[SevenNet-0 (machine-learned potential)] Sn2SbTe4 (Fdd2): formation energy = -0.20 eV per atom
[vdW-DF-cx] Cd5HgTe6 (P31m) (remark: doubtful: it includes the strain energy of another functional's geometry): formation energy = -0.28 eV per atom
[r2SCAN] Ca3HfTi2Ir3Ga3 (Imm2): formation energy = -0.50 eV per atom
[r2SCAN+rVV10] ScZr2Fe (Pnma): formation energy = 0.05 eV per atom